Calculated properties

Task: estimate the r2SCAN ΔSCF on r2SCAN+rVV10 geometries result for an Al atom (in CH3Al; bonded to C, and to 3 O of the surface) of the adsorbed product of the step O-H* + O-AlMe2* → (O)2AlMe* + CH4 (earlier: AlMe3 monomer binds at O-H and loses Me as CH4) on hydroxylated α-Al$_{2}$O$_{3}$(0001) surface with 15.3 bridging OH groups per nm² (at a coverage of 0.73/nm²) (remark: not checked against measurements; the product may have lower forms).
Answer: initial-state part of the Al 2p3/2 shift (relative to Al bonded to 3 C in gaseous AlMe3) -1.20 eV